Calculated properties

crystal & space group & case & functional & result \\
\hline
La3AlC & Pm-3m & [110], [001] shear strain component = +1.2% & GGA-PBE & density of states within about 0.2 eV of the Fermi energy 0.789 states/eV per atom \\
NiGe & Pmmn & - & RPBE & density of states within about 0.2 eV of the Fermi energy 0.332 states/eV per atom; Fermi velocity averaged over the Fermi surface 5.625 10⁵ m/s \\
Pt3Zn3SnSb & Pmm2 & under biaxial strain of +0.75% in the (100) plane & DFT-LDA & density of states within about 0.2 eV of the Fermi energy 0.292 states/eV per atom \\
NbBiI & P3m1 & - & PBEsol+SOC & density of states within about 0.2 eV of the Fermi energy 1.009 states/eV per atom; Fermi velocity averaged over the Fermi surface 2.621 10⁵ m/s \\